compound & space group & theory & remark & largest site-resolved magnetic moment [μB] & μ_0M_s [T] \\
\hline
CoN$_3$Sr$_3$ & P6$_3$/m, #176 & r2SCAN meta-GGA & the magnetic order is undecided & 2.19 & 0.00 \\